## wurtzite AlN, Y_Al-Ca_Al complex, charge +1, spin 1, about Cs symmetry, nucleus: Al with 4 N at 1.85 to 1.90 Å, 1.9 Å from the atom with the most spin, mean of 2 alike
DFT-HSE06 results
remark: the isotropic part lacks core polarization
smallest-magnitude principal value of the ²⁷Al hyperfine tensor: -13.3 MHz
²⁷Al principal hyperfine constant A_ii (middle in magnitude): -14.3 MHz
largest-magnitude principal component of A(²⁷Al): -14.6 MHz

## corundum (Al2O3), Ga_Al-Ca_Al complex, charge 0, spin 1/2, about C1 symmetry, nucleus: Al with 6 O at 1.84 to 1.95 Å, 1.95 Å from the atom with the most spin
DFT-HSE06 results
remark: the isotropic part lacks core polarization
smallest-magnitude principal value of the ²⁷Al hyperfine tensor: -7.37 MHz
²⁷Al principal hyperfine constant A_ii (middle in magnitude): -13.9 MHz
largest-magnitude principal component of A(²⁷Al): -14.0 MHz

## monoclinic HfO2 (space group P21/c), Al on Hf's site next to W on Hf's site, charge 0, spin 1/2, about C1 symmetry, nucleus: Al with 6 O at 1.85 to 2.18 Å, part of the defect, 3.8 Å from the atom with the most spin
DFT-HSE06 results
remark: the isotropic part lacks core polarization
smallest-magnitude principal value of the ²⁷Al hyperfine tensor: 1.28 MHz
²⁷Al principal hyperfine constant A_ii (middle in magnitude): 1.34 MHz
largest-magnitude principal component of A(²⁷Al): 2.72 MHz